DFT results

HISS predicts that an O vacancy near the interface of amorphous SiO<sub>2</sub> on one-layer MoS<sub>2</sub> (site in the amorphous SiO<sub>2</sub> film, 3.5 Å off interface 2, CN = 2 (Si)) (remark: one site in one model; shallow levels aren't counted; includes a wider rearrangement of the stack) has a stable charge q (E<sub>F</sub> at the ML MoS<sub>2</sub> VBM) of 2 e and an energetically most favourable defect charge with the Fermi level at the CB edge of a single MoS<sub>2</sub> layer of 0.00 e.
HISS gives an S vacancy with added N near the interface of amorphous Al<sub>2</sub>O<sub>3</sub> on monolayer MoS<sub>2</sub> (d = 1.5 Å from interface 1 into ML MoS<sub>2</sub>) (remark: one site in one model; shallow levels aren't counted) a stable charge q (E<sub>F</sub> at the ML MoS<sub>2</sub> VBM) of 1 e and an energetically most favourable defect charge with the Fermi level at the CB edge of a single MoS<sub>2</sub> layer of -1 e.
r2SCAN+rVV10 gives an S vacancy with added N near the interface of amorphous HfO2 on monolayer MoS2 (1.5 Å into the monolayer MoS2 from interface 1) (remark: one site in one model; shallow levels aren't counted) a stable charge q (E<sub>F</sub> at the ML MoS<sub>2</sub> VBM) of 1 e and an energetically most favourable defect charge with the Fermi level at the CB edge of a single MoS<sub>2</sub> layer of -1 e.